First-principles data

r²SCAN run on Sc3Co2In4 [P-6], Mn_Co defect (6-fold site), 1 out of 6 finished: substitutional energy = 0.13 eV
r²SCAN run on Ba6ScAl3O12 [Amm2] finished: E_f = -3.14 eV/atom
r²SCAN run on Pt3Ni5 (11-20) [R3m], film 4.0 angstroms in thickness finished: DOS near EF (about ±0.2 eV) = 0.984 states/eV per atom, degree of spin polarisation around EF = -60.90 %, maximum spin magnetic moment on a single atom = 1.175 Bohr magnetons
TASK run on orthorhombic CaGeO3 perovskite, Pd_Ca defect, 1 out of 8 finished: calculated max. energy gap near EF = 1.359 eV, calculated highest occupied to lowest unoccupied eigenvalue gap = 1.359 eV
HSE06 run on TiPdIn [P-62m] (remark: doubtful: it includes the strain energy of another functional's geometry) finished: E_f = -0.58 eV/atom
SOGGA run on Tl2Cu2SnSe4 (1 1 0) [Fmm2], film 4.0 angstroms in thickness (remark: doubtful: it includes the strain energy of another functional's geometry) finished: specific surface energy = 0.28 J m-2
r²SCAN run on Y4PtGa12 [Im-3m], In_Ga defect (12-fold site), 1 out of 24 finished: a-axis length = 8.609 angstrom, average distance from the impurity site to the 12 nearest atoms = 2.992 angstrom, atomic volume change ΔΩ/Ω0 = 1.319 %
HSE06 run on CrV2WN4 [P-6m2] finished: DOS near EF (about ±0.4 eV) = 0.397 states/eV per atom